HSE03+SOC run on AgPd5Al9 [R3] finished: theoretical bandgap = 0.00 eV
r2SCAN+SOC run on RuB (ruthenium monoboride) [Immm], (100) surface plane, d_slab = 5.8 Å finished: theoretical bandgap = 0.00 eV
r2SCAN run on VCrIr6 [P-6m2], Co substituting for Ir (site 2 of 2), 1 in 18 finished: substitution energy = 0.68 eV
r2SCAN+SOC run on Sc₅SbBi₄ [Immm], neutral Bi-site vacancy (V_Bi) (site 2 of 2), 30 atoms per supercell, pure elements as reference (remark: doubtful: it includes the strain energy of another functional's geometry) finished: formation energy = 3.02 eV